- Rh(MeCp)(chd) adsorbed on Rh(111) precovered with 7.6 CO per nm², 1.57 nm² cell, chd: 1,3-cyclohexadiene: RPBE//rev-vdW-DF2 (remark: the same calculation in rev-vdW-DF2 missed its lab check on clean surfaces) ΔE<sub>ads</sub> (negative for stable adsorption) 0.84 eV, adsorption energy relative to that on the clean surface (positive = destabilized) 0.33 eV